Simulation summary

At the DFT (PBEsol) level, MoRe₆Co in P6̄m2 ((112̄0)-plane biaxial strain: +2%) shows a cell length a of 5.508 angstrom, a lattice parameter c of 4.489 angstrom, a density of 18.25 g/cm³, an avg. NN distance rNN of 2.654 angstrom, a minimum distance from Mo to its nearest neighbors of 2.679 angstrom and a maximum distance from Mo to its first-shell neighbors of 2.763 angstrom.
According to PET-OMat-S (machine-learned potential), a 2D sheet of Ti₂Te₂P has a formation energy of -0.94 eV/atom.
At the PET-OMat-S (machine-learned potential) level, Ga₂Al₂SbAs₃ in Cm shows a bulk elastic modulus of 58 GPa.
According to PBE+D3(BJ), HfPd₂Te₄Se₂ in P3m1 ((0001)-plane biaxial strain: -1.6%) has a cell length a of 3.832 angstrom, a lattice parameter c of 16.63 angstrom, a density of 8.322 g/cm³, an avg. NN distance rNN of 2.678 angstrom, a minimum distance from Hf to its nearest neighbors of 2.861 angstrom and a maximum distance from Hf to its first-shell neighbors of 2.863 angstrom.
According to optB88-vdW, CuSn₃O₄ in P4mm ((001)-plane biaxial strain: +3%) has a density of electronic states g(E) within roughly 0.2 eV on either side of the Fermi level of 0.234 states/eV per atom.
At the MACE-MPA-0 (machine-learned potential) level, ZrSi₃O₈ in R3m shows a formation energy of -2.96 eV/atom.
At the HSE06@PBE level, Li2AuF5 in Cmcm shows a calculated minimum direct band gap of 3.304 eV.
At the PET-OMat-S (machine-learned potential) level, BaSrMn2O6 in Fm-3m (remark: not the ground state) shows a modulus of rigidity (Hill average) of 79.90 GPa, a Young's modulus (Voigt–Reuss–Hill average) of 193.2 GPa, a stiffness matrix element C11 of 194.6 GPa, a stiffness matrix element C12 of 68.73 GPa, a stiffness matrix element C44 of 93.71 GPa and a νH of 0.209.
According to r2SCAN+rVV10, Pb₂Ga₂Te₅ in P3̄m1 has a density of electronic states g(E) within roughly 0.2 eV on either side of the Fermi level of 0.202 states/eV per atom.
According to PBE+D3(BJ), Zn₃Pb₅O₈ in P4mm (same cell size and shape as Zn₃Sn₅O₈) has an avg. NN distance rNN of 2.164 angstrom and a mean Pb-site bond distance (CN = 4) of 2.305 angstrom.
According to HSE06@PBE, Al₂PAs in P3m1 has a calculated minimum direct band gap of 2.538 eV.
According to PET-OMat-S (machine-learned potential), Al3Ga2PAs4 in R3m has a bulk elastic modulus of 67 GPa.
At the PET-OMat-S+D3(BJ) (machine-learned potential) level, CuPt-ordered GaAlAs₂ (uniaxial strain ε = -1.5% along [0001]) (remark: without LO-TO splitting) shows a highest-frequency Γ mode without LO–TO splitting of 369 1/cm.
At the GLLB-SC level, HfSnS4 in P3m1 (+0.75% shear strain between [1-100] and [11-20]) (remark: doubtful) shows a conduction-band effective mass of 0.59 mₑ.
According to DFT (PBEsol), LaBN₂ in P1̄ ((010)-plane biaxial strain: -1.5%) (remark: doubtful) has a conduction-band effective mass of 1.44 mₑ.
At the CHGNet 0.3.0+D3(BJ) (machine-learned potential) level, TiSn2S2Se4 in P3m1 (+2% uniaxial strain along [11-20], other dimensions held) shows an elastic strain energy of 1.782 meV/atom and a uniaxial tensile stress (negative in compression) of 1.237 GPa.